Compound; Case; Theory; Remark; ⁶⁹Ga quadrupole coupling constant [MHz]
wurtzite gallium mononitride; N_Ga defect, charge +3, spin 1/2, about Cs symmetry, nucleus: Ga with 4 N at 1.94 to 1.96 Å, 4.73 Å from the atom with the most spin, mean of 2 alike; r2SCAN on HSE06 geometries; the sign means little, as η is near 1; -4.22